Simulation summary

1. Fe2TbGe2 [I4/mmm, No. 139]: DFT-r2SCAN Curie temperature without 4f moments 1080 K, mean field temperature without 4f moments 1660 K, Curie Weiss temperature without 4f moments 1660 K, magnon bandwidth 667 meV
2. ErNi4Au [F-43m]: DFT-r2SCAN Curie temperature without 4f moments 114 K, mean field temperature without 4f moments 210 K, Curie Weiss temperature without 4f moments 210 K, magnon bandwidth 512 meV
3. RuMgNd2O6 [P2_1/c, No. 14]: DFT-r2SCAN Curie temperature without 4f moments 35 K, mean field temperature without 4f moments 45 K, Curie Weiss temperature without 4f moments 45 K, magnon bandwidth 16 meV, spin wave stiffness 57 meV Å², exchange stiffness 0.38 pJ/m